Simulation summary

Q: What does HSE06 give for the N_O–N_O complex in B4 OZn (charge -1, spin 1/2, about Cs symmetry, nucleus: Zn with 1 N at 1.93 Å and 3 O at 2.00 to 2.01 Å, 1.93 Å from the atom with the most spin, mean of 2 alike) (remark: the isotropic part lacks core polarization)?
A: The principal ⁶⁷Zn hyperfine value (smallest in size) is -14.7 MHz, the principal ⁶⁷Zn hyperfine value (middle in size) is -15.3 MHz and the principal ⁶⁷Zn hyperfine value (largest in size) is -18.4 MHz.